Computed values

We ran HSE06 hybrid DFT on Al_{i} in zinc-blende CdTe (F-43m) and found that its nearest-neighbor Al-Te distance (charge state +3) is 2.64 Å.